{"compound": "cubic GaN(110) with a cubic C(110) overlayer", "method": "r2SCAN+rVV10 with HSE06 band edges", "VBO (C − GaN) [eV]": 0.681, "CBO (C − GaN) [eV]": 2.98, "expt.": "C on GaN: Schottky barrier for holes 1.68 eV (film, 6.9e+17 carriers per cm³, p-type; CVD monolayer graphene contact annealed at 550 C; thermionic field emission fit, contact resistance vs temperature), Schottky barrier for electrons 0.73 eV (transferred CVD graphene contact, zero bias, thermionic emission J-V-T)"}
{"compound": "tetragonal Ba₂ZrO₄(001) with a cubic CsF(100) overlayer", "method": "r2SCAN+rVV10 with HSE06 band edges", "VBO (CsF − Ba₂ZrO₄) [eV]": -2.80, "CBO (CsF − Ba₂ZrO₄) [eV]": -0.0639}
{"compound": "cubic ZrOS(110) with a cubic MgAl₂O₄(110) overlayer", "method": "r2SCAN+rVV10 with HSE06 band edges", "VBO (MgAl₂O₄ − ZrOS) [eV]": -1.90, "CBO (MgAl₂O₄ − ZrOS) [eV]": 1.89}
{"compound": "YRe₄P₂", "space_group": "P4₂/mnm", "system": "partner: sapphire(0001)", "method": "r²SCAN", "r2SCAN work of adhesion W_ad to α-Al₂O₃(0001) [J/m2]": 1.44, "wetting ratio on sapphire(0001) (r2SCAN)": 0.29}
{"compound": "tetragonal MgH₂(110) grown on rhombohedral LaCuO₂(011̄2)", "method": "r2SCAN+rVV10", "work of separation per unit area [J/m2]": 1.14, "shortest interatomic distance across the interface [Å]": 2.01, "interfacial dipole energy [eV]": 1.22}
{"compound": "P63/mmc Os(10-11) on P63mc AlN(11-20)", "method": "r2SCAN+rVV10", "remark": "this method failed a lab check: work of separation", "work of separation per unit area [J/m2]": 2.85}
{"compound": "η-Hf₃N₂", "method": "r2SCAN+rVV10", "V/N [Å³/atom]": 14}
{"compound": "P63/mmc Ta4AlC3(0001) on R-3c Al2O3(0001), fit 2", "method": "r2SCAN+rVV10 with HSE06 band edges", "remark": "this method failed a lab check: a barrier's change between two metals on one substrate", "electron Schottky barrier [eV]": 4.15, "hole Schottky barrier [eV]": 4.05}
{"compound": "P63/m Si3N4(11-20) on P42/mnm MnO2(100)", "method": "r2SCAN+rVV10", "work of separation per unit area [J/m2]": 2.97, "shortest interatomic distance across the interface [Å]": 1.59, "interfacial dipole energy [eV]": -1.40}
{"compound": "Sc₂BO", "space_group": "P3̄m1", "method": "r²SCAN", "crystal density [g cm⁻³]": 3.95, "decomposition energy ΔE_d (compound minus competing phases) [meV/atom]": 43, "cohesive energy per atom [eV per atom]": 6.20, "DOS(E_F) [per eV per atom]": 0.27}
{"compound": "face-centered cubic Pt(100) grown on hexagonal ZnO(101̄0)", "method": "r2SCAN+rVV10", "shortest interatomic distance across the interface [Å]": 2.08, "interfacial dipole energy [eV]": 0.662}
{"compound": "F-43m ZnTe(110) on Fm-3m GeTe(110)", "method": "r2SCAN+rVV10", "work of separation per unit area [J/m2]": 0.635, "shortest interatomic distance across the interface [Å]": 2.72, "interfacial dipole energy [eV]": 0.144}
{"compound": "body-centered cubic W(110) grown on tetragonal TiH₂(112), lattice match 3", "method": "r2SCAN+rVV10", "work of separation per unit area [J/m2]": 3.17, "shortest interatomic distance across the interface [Å]": 1.97, "contact potential V_c [eV]": 1.66}
{"compound": "cubic BaF₂(111) grown on rhombohedral NdAlO₃(011̄2), lattice match 3", "method": "r2SCAN+rVV10", "shortest interatomic distance across the interface [Å]": 2.03}
{"compound": "P63mc AlN(11-20) on R-3m Cs2O(0001)", "method": "r2SCAN+rVV10 with HSE06 band edges", "VBO (AlN − Cs₂O) [eV]": -3.61, "CBO (AlN − Cs₂O) [eV]": -0.230}
{"compound": "cubic RbF(100) grown on cubic BaS(100)", "method": "r2SCAN+rVV10", "work of separation per unit area [J/m2]": 0.331, "shortest interatomic distance across the interface [Å]": 2.78, "interfacial dipole energy [eV]": -1.54}
{"compound": "ordered InBr₀.₅Cl₀.₅", "space_group": "Amm2", "method": "an optimally tuned hybrid (PBE-based, with a spin-orbit correction)", "theoretical E_g^dir − E_g (optimally tuned hybrid) [eV]": 0.40}
{"compound": "Pm-3m CoAl(110) on Pm-3m SrTiO3(110)", "method": "r2SCAN+rVV10", "remark": "this method failed a lab check: work of separation", "work of separation per unit area [J/m2]": 1.26}
{"compound": "W₂Be", "space_group": "I4/mcm", "method": "GGA-PBEsol", "elastic shear modulus [GPa]": 167, "Young's modulus (Y) [GPa]": 419}
{"compound": "cubic TiIr₃(111) grown on tetragonal ZnF₂(101), lattice match 2", "method": "r2SCAN+rVV10", "shortest interatomic distance across the interface [Å]": 1.96, "interfacial dipole energy [eV]": -0.797}
{"compound": "Cu₃Si (tricopper silicide)", "space_group": "P6₃/mmc", "method": "r²SCAN", "elastic shear modulus [GPa]": 64, "Young's modulus (Y) [GPa]": 169}
{"compound": "orthorhombic GeSe(001) with a chalcopyrite AgAlTe₂(101) overlayer", "method": "r2SCAN+rVV10 with HSE06 band edges", "VBO (AgAlTe₂ − GeSe) [eV]": -0.368, "CBO (AgAlTe₂ − GeSe) [eV]": 0.262}
{"compound": "trigonal NiTe₂(0001) grown on tetragonal SnO₂(110), lattice match 2", "method": "r2SCAN+rVV10", "remark": "this method failed a lab check: work of separation", "work of separation per unit area [J/m2]": 0.702}
{"compound": "F-43m InP(110) on P63/mmc MoSe2(0001)", "method": "r2SCAN+rVV10 with HSE06 band edges", "VBO (InP − MoSe₂) [eV]": -0.121, "CBO (InP − MoSe₂) [eV]": -0.141}
{"compound": "film of Sr₃Ir on a-ZrO₂", "method": "r2SCAN with HSE06 band edges", "remark": "a learned potential made the glass; doubtful", "hole Schottky barrier [eV]": 4.39}
{"compound": "P4/nmm LaOF(001) on F-43m InP(100), fit 4", "method": "r2SCAN+rVV10 with HSE06 band edges", "VBO (LaOF − InP) [eV]": -2.70, "CBO (LaOF − InP) [eV]": 2.32}
{"compound": "BiGaGe₁₀O₂₄", "space_group": "Cmm2", "method": "r²SCAN", "V/N [Å³/atom]": 10}
{"compound": "cubic MgAg(110) grown on cubic CoSi₂(111)", "method": "r2SCAN+rVV10", "work of separation per unit area [J/m2]": 2.30, "shortest interatomic distance across the interface [Å]": 2.48, "contact potential V_c [eV]": -1.01}
{"compound": "cubic NaCl(100) grown on tetragonal CuInS₂(101), lattice match 2", "method": "r2SCAN+rVV10", "work of separation per unit area [J/m2]": 0.226, "shortest interatomic distance across the interface [Å]": 2.64, "interfacial dipole energy [eV]": -0.466}
{"compound": "rhombohedral CdCl₂(0001) grown on orthorhombic K₂PtS₂(011)", "method": "r2SCAN+rVV10", "work of separation per unit area [J/m2]": 0.267, "shortest interatomic distance across the interface [Å]": 3.17, "interfacial dipole energy [eV]": 1.11}
{"compound": "Mg₄Zn₄TeSe₅S₂", "space_group": "I4̄2m", "method": "DD-r2SCANH with spin-orbit coupling", "theoretical band gap E_g [eV]": 3.2}
{"compound": "cubic ZnS(110) grown on tetragonal Si₃Ge(112) [diamond structure (110)]", "method": "r2SCAN+rVV10", "work of separation per unit area [J/m2]": 1.97, "shortest interatomic distance across the interface [Å]": 2.25, "interfacial dipole energy [eV]": -0.349}